{"compound": "β-SiC", "system": "vacancy–phosphorus complex (V_C–P_Si), 3C polytype, charge +2, spin 1/2, about C3v symmetry, nucleus: Si with 4 C at 1.88 to 1.89 Å, 4.43 Å from the atom with the most spin, mean of 3 alike", "method": "HSE06 hybrid DFT", "remark": "the isotropic part lacks core polarization", "²⁹Si principal hyperfine coupling constant (smallest in magnitude) [MHz]": -4.98, "²⁹Si A-tensor principal component of second-largest magnitude [MHz]": -5.17, "²⁹Si HF tensor principal value Aii (largest in magnitude) [MHz]": -6.41}
{"compound": "Si", "system": "tellurium–gallium complex (Te_Si–Ga_Si), charge 0, spin 1/2, about C3v symmetry, nucleus: Si with 4 Si at 2.35 to 2.36 Å, 5.77 Å from the atom with the most spin, mean of 6 alike", "method": "HSE06 hybrid DFT", "remark": "the cell is far too small for this state; sensitive to the k-mesh; the isotropic part lacks core polarization", "²⁹Si principal hyperfine coupling constant (smallest in magnitude) [MHz]": -21.0, "²⁹Si A-tensor principal component of second-largest magnitude [MHz]": -21.1, "²⁹Si HF tensor principal value Aii (largest in magnitude) [MHz]": -22.0}